Computed values

With r²SCAN, we obtain for Fe$_4$Co (Fmmm) a C$_{44}$ of 56.3 GPa, a C$_{55}$ of 133 GPa and a C$_{66}$ of 112 GPa. With r²SCAN, we obtain for Ta$_3$PdAg (I4mm) an ε$_2$ at 0.5 eV excluding the intraband (Drude) term of 78, an ε$_2$ at 0.75 eV excluding the intraband (Drude) term of 43, an ε$_2$ at 1 eV excluding the intraband (Drude) term of 31, an ε$_2$ at 1.25 eV excluding the intraband (Drude) term of 29, an ε$_2$ at 1.5 eV excluding the intraband (Drude) term of 20 and an ε$_2$ at 2 eV excluding the intraband (Drude) term of 24.